formula	system	functional	remark	result
polar orthorhombic (Pca21) ZrO2 with Fe on 6.25% of the cation sites and compensating vacancies on 1.56% of the O sites	stress-free, one quasi-random Zr30Fe2O63 cell, uniform polarization reversal through the tetragonal structure	LDA	not checked against measurements	polarization switching barrier 35.0 meV per formula unit; energy difference between the reversed and initial states at fixed dopant positions 26.4 meV per formula unit; ferroelectric polarization P_s along c, half of the total reversal 2P_s 50.2 μC cm⁻²
wurtzite GaN with 41.7% Sc on the cation sublattice	(0001) film at -2% biaxial strain, one quasi-random Ga28Sc20N48 cell, uniform polarization reversal through the layered hexagonal structure	r2SCAN+rVV10	not checked against measurements	polarization switching barrier 389.4 meV per formula unit; energy difference between the reversed and initial states at fixed dopant positions -1.5 meV per formula unit